formula  system  method  remark  segregation energy from its most stable site in bulk Mo (negative if bound) [eV]
interstitial oxygen impurity at the Σ17 asymmetric grain boundary (1 -5 5)/(-7 -1 1) in body-centred cubic molybdenum, misorientation angle 61.9°  number 2 of 60 candidate sites, most stable first, ranked by a machine-learned force field, solute areal density 0.71 nm⁻²  PBEsol  not checked against measurements  -2.47